{"formula": "YZrN2", "sg": "R-3m, #166", "case": "spin-orbit: if heavy", "xc": "isotropic Eliashberg theory in r2SCAN", "r2SCAN superconducting transition temperature from isotropic Eliashberg theory including any spin-orbit correction [K]": 1.9}